* isolated In atom adsorbed at the B-type ledge of Hf(0001) (triangular microfacet geometry): transition-state theory on RPBE with PBEsol's prefactor (remark: the same calculation in r2SCAN+rVV10 missed its lab check on barriers; the prefactor is assumed, and may be tenfold off) step-edge exchange rate per path for adatom descent at 25 °C 35000 s⁻¹, step-edge exchange rate per path for adatom descent at 100 °C 1.3e+06 s⁻¹, step-edge exchange rate per path for adatom descent at 250 °C 8.3e+07 s⁻¹, step-edge exchange rate per path for adatom descent at 400 °C 8.2e+08 s⁻¹